Computed values

formula	symmetry	theory	result
Ti3NbCN3	Pmm2	r2SCAN	volume per atom 10.0 Å^3/atom
Cs3Na3H4F2	Amm2	LDA	average electron effective mass 1.02 m_e
TaZr2	P6/mmm	SevenNet-0 (machine-learned potential)	volume per atom 21.0 Å^3/atom
KRb2P	Fm-3m	optPBE-vdW	frequency of the lowest Γ-point optical mode (negative values denote imaginary frequencies) 68.22 cm-1